Computed values

w-boron nitride (space group P63mc), (0001) in-plane biaxial strain of +1.5%
functional: PBE
hole effective mass m_h* harmonically averaged over directions: 0.704 m_e
total energy per atom referenced to zero strain: 8.286 meV/atom
average in-plane stress (σ_xx + σ_yy)/2 (tensile > 0): 14.57 GPa

RhCo (space group R-3m), uniaxial [11-20] strain of +1%
functional: CHGNet 0.3.0 (machine-learned potential)
total energy per atom referenced to zero strain: 0.523 meV/atom
uniaxial stress (tension positive): 1.332 GPa

CaSnPb2 (space group P4/mmm)
functional: r2SCAN
cell volume per atom: 28.8 Å³/atom

CuAu-ordered Ga2PAs, (100) in-plane biaxial strain of +2%
functional: PBEsol
computed band gap: 0.65 eV
measured: unstrained GaP0.5As0.5 (alloy, F-43m): band gap 2.05 eV